Simulation summary

When ZrCu2GeO6 in P-1 is calculated with the learned potential PET-MAD, at its own relaxed structure and not DFT's, the volume in a learned potential, at its own relaxed structure is 11.47 Å³ per atom, the formation energy in a learned potential, at its own relaxed structures is -1.848 eV per atom and the energy above rivals in a learned potential, at its own relaxed structures is 122 meV per atom.
We ran the learned potential PET-OMATPES, at its own relaxed structure and not DFT's on ZnNiSr2Sb2 in P-6m2 and found that its volume in a learned potential, at its own relaxed structure is 26.90 Å³ per atom, its formation energy in a learned potential, at its own relaxed structures is -0.739 eV per atom and its energy above rivals in a learned potential, at its own relaxed structures is 126 meV per atom.
We ran the learned potential PET-OMATPES, at its own relaxed structure and not DFT's on AlNi3As2 in Cmcm and found that its volume in a learned potential, at its own relaxed structure is 13.84 Å³ per atom, its formation energy in a learned potential, at its own relaxed structures is -0.346 eV per atom and its energy above rivals in a learned potential, at its own relaxed structures is 84 meV per atom.
We ran the learned potential PET-MAD, at its own relaxed structure and not DFT's on Mo2PN4 in Fd-3m and found that its volume in a learned potential, at its own relaxed structure is 9.84 Å³ per atom, its formation energy in a learned potential, at its own relaxed structures is -0.573 eV per atom and its energy above rivals in a learned potential, at its own relaxed structures is -66 meV per atom.
We ran the learned potential PET-MAD, at its own relaxed structure and not DFT's on ZrSb in P4/nmm and found that its volume in a learned potential, at its own relaxed structure is 24.20 Å³ per atom, its formation energy in a learned potential, at its own relaxed structures is -0.746 eV per atom and its energy above rivals in a learned potential, at its own relaxed structures is 72 meV per atom.
We ran the learned potential PET-MAD, at its own relaxed structure and not DFT's on KBC2O6 in C2 and found that its volume in a learned potential, at its own relaxed structure is 12.07 Å³ per atom, its formation energy in a learned potential, at its own relaxed structures is -1.846 eV per atom and its energy above rivals in a learned potential, at its own relaxed structures is 18 meV per atom.
We ran the learned potential PET-MAD, at its own relaxed structure and not DFT's on ZnBaAgO3 in P-1 and found that its volume in a learned potential, at its own relaxed structure is 17.33 Å³ per atom, its formation energy in a learned potential, at its own relaxed structures is -1.540 eV per atom and its energy above rivals in a learned potential, at its own relaxed structures is 106 meV per atom.
We ran the learned potential PET-MAD, at its own relaxed structure and not DFT's on Ti3HfO5 in P21 and found that its volume in a learned potential, at its own relaxed structure is 11.27 Å³ per atom, its formation energy in a learned potential, at its own relaxed structures is -3.069 eV per atom and its energy above rivals in a learned potential, at its own relaxed structures is 87 meV per atom.